Simulation summary

Q: What does r2SCAN give for Sr4Cd3Tl [I4/mmm]?
A: The intrinsic resistivity at 300 K is 32.4 μΩ·cm.

Task: estimate the PBEsol result for rammelsbergite (NiAs$_2$) [Pnnm].
Answer: intrinsic resistivity at 300 K 16.0 μΩ·cm

Task: estimate the r2SCAN result for Pt$_5$Ge$_2$ [C2/c].
Answer: intrinsic resistivity at 300 K 42.9 μΩ·cm

Q: What does r2SCAN give for Er4Ni3Ir [Pmm2]?
A: The intrinsic resistivity at 300 K is 31.7 μΩ·cm.

Task: estimate the r2SCAN result for Pd5Al6 [P-3m1].
Answer: intrinsic resistivity at 300 K 12.0 μΩ·cm

Task: estimate the PBEsol result for NbRhP [Pnma].
Answer: intrinsic resistivity at 300 K 143.1 μΩ·cm

Q: What does PBEsol give for SrNiAl$_4$ [Pmma]?
A: The intrinsic resistivity at 300 K is 26.9 μΩ·cm.

Task: estimate the PBEsol result for Pd$_5$Se$_2$ [C2/c].
Answer: intrinsic resistivity at 300 K 97.2 μΩ·cm

Task: estimate the r2SCAN result for DyCd [Pm$\bar{3}$m].
Answer: intrinsic resistivity at 300 K 36.1 μΩ·cm

Task: estimate the PBEsol result for Cr3Si-type V$_3$As.
Answer: intrinsic resistivity at 300 K 60.7 μΩ·cm

Task: estimate the r2SCAN result for Ho$_3$Cu$_6$Sn$_5$ [Immm].
Answer: intrinsic resistivity at 300 K 29.9 μΩ·cm

Q: What does r2SCAN give for RhPt$_3$Bi$_8$ [P2/m]?
A: The intrinsic resistivity at 300 K is 18.7 μΩ·cm.